DFT results

Crystal, Space group, Functional, Lowest optical phonon at the zone centre (negative if imaginary) [cm⁻¹]
orthorhombic CoScSn, #69, GGA-PBEsol, 104.3